Computed values

Within r2SCAN, Cd2Ge2As3P [C2] is found to have an optical absorption threshold at 10 per micron of 1.634 eV, a spectral reflectance at 589 nm of 41.65 %, an index of refraction n for 589 nm light of 3.925, an absorption index k at 589 nm of 1.628, an index of refraction n for 193 nm light of 1.399 and an absorption index k at 193 nm of 2.337.
Within HSE06, rhombohedral Al$_{6}$N$_{5}$P [R3, rhombohedral] is found to have an optical absorption threshold at 10 per micron of 5.140 eV, a spectral reflectance at 589 nm of 14.56 %, an index of refraction n for 589 nm light of 2.234, an absorption index k at 589 nm of 0.000, an index of refraction n for 193 nm light of 2.710 and an absorption index k at 193 nm of 0.763.
Within mTASK, tetragonal Al$_{5}$GaAs$_{6}$ [P$\bar{4}$m2, tetragonal] is found to have an optical absorption threshold at 10 per micron of 3.868 eV, a spectral reflectance at 589 nm of 21.32 %, an index of refraction n for 589 nm light of 2.716, an absorption index k at 589 nm of 0.000, an index of refraction n for 193 nm light of 2.082 and an absorption index k at 193 nm of 2.902.
Within B3LYP, SrTe3 [P-421m] is found to have an optical absorption threshold at 10 per micron of 2.381 eV, a spectral reflectance at 589 nm of 38.19 %, an index of refraction n for 589 nm light of 4.222, an absorption index k at 589 nm of 0.230, an index of refraction n for 193 nm light of 1.567 and an absorption index k at 193 nm of 1.987.